First-principles data

DFT (r2SCAN) gives NaLa₂TaO₆ (space group P2₁/c) a maximum phonon frequency ω_max at the Gamma point (no NAC) of 737 cm-1, a wavenumber of the most intense Raman band in the 700–1400 cm⁻¹ region of 733 cm-1, a Raman scattering efficiency of the strongest peak in the 700–1400 cm⁻¹ range of 62.3 10⁻⁹ per cm and steradian, a Raman efficiency summed over all non-longitudinal modes between 700 and 1400 cm⁻¹ of 64.3 10⁻⁹ per cm and steradian and an area of the dominant Raman band in the 700–1400 cm⁻¹ window normalised to the whole-spectrum area of 9 %.